Computed values

transition state of the gas-phase protolysis WO2Cl2 + CH3CH(CH3)OH → WO2(CH3CH(CH3)O)Cl + HCl, singlet path by ωB97X-D3(BJ) → distance between the W and Cl atoms of the bond being broken 2.76 Å, bond order (Mayer) of the W–Cl bond undergoing cleavage 0.38, distance between the H and O atoms of the bond being broken 1.32 Å, bond order (Mayer) of the H–O bond undergoing cleavage 0.28, length of the developing tungsten–oxygen bond 1.97 Å, Mayer bond order between the bond-forming W and O atoms 0.77